Task: estimate the r2SCAN meta-GGA result for Cr2NiB2 (Immm, No. 71) (NM calculation).
Answer: E_form -0.29 eV/atom